{"compound": "La2ZnGa3Al4", "space_group": "P-4m2", "method": "r²SCAN", "electronic DOS in a window of about ±0.2 eV centered on the Fermi energy [states/eV per atom]": 0.388}